Computed values

Within SevenNet-l3i5 (machine-learned potential), Pd3Ni3Sn2 intermetallic in Pmm2 (remark: without LO-TO splitting) is found to have a highest optical phonon frequency at Γ of 222 cm-1. argutite (GeO2) (+1% strain applied along the [100] axis) was studied in DFT-PBEsol (remark: without LO-TO splitting), where its highest optical phonon frequency at Γ equals 812 cm-1. In experiments on unstrained GeO2 (rutile, P42/mnm), the highest zone-centre phonon is 870 cm⁻¹ (single crystal, B2g, Raman). chalcopyrite As2BeSn was studied in PET-OMAD-S+D3(BJ) (machine-learned potential) (remark: without LO-TO splitting), where its highest optical phonon frequency at Γ equals 560 cm-1. Within rigid-ion Morse (force field), GeO6SiZr in P2 (remark: without LO-TO splitting) is found to have a highest optical phonon frequency at Γ of 1073 cm-1. the titanium tantalum niobium nitride TiTaNbN3 in I4mm was studied in SevenNet-l3i5 (machine-learned potential) (remark: without LO-TO splitting), where its highest optical phonon frequency at Γ equals 534 cm-1. the lithium bismuth fluoride LiBiF4 in R-3m was studied in PET-MAD-S 1.6+D3(BJ) (machine-learned potential) (remark: without LO-TO splitting), where its highest optical phonon frequency at Γ equals 465 cm-1. Ge2Ni5Si3 in C2/m was studied in MACE-MPA-0 (machine-learned potential) (remark: without LO-TO splitting), where its highest optical phonon frequency at Γ equals 378 cm-1. Within PET-OMat-S (machine-learned potential), RhAl3 intermetallic in Pm-3m (remark: without LO-TO splitting) is found to have a highest optical phonon frequency at Γ of 353 cm-1. the thorium antimonide ThSb2 in P4/nmm (+1.5% biaxial strain parallel to (110), zero out-of-plane strain) was studied in PET-OMat-S (machine-learned potential) (remark: without LO-TO splitting), where its highest optical phonon frequency at Γ equals 132 cm-1. Within PET-OMat-S (machine-learned potential), OTeV in Cmmm (remark: without LO-TO splitting) is found to have a highest optical phonon frequency at Γ of 635 cm-1. Cd4S3Te in P3m1 (-3.6% biaxial strain in the (0001) plane, other dimensions held) was studied in DFT-PBEsol (remark: without LO-TO splitting), where its highest optical phonon frequency at Γ equals 321 cm-1. Br8Cl2Pb5 in P4/n (cell parameters taken from Ba5Cl2Br8) was studied in DFT-PBEsol (remark: without LO-TO splitting), where its highest optical phonon frequency at Γ equals 147 cm-1.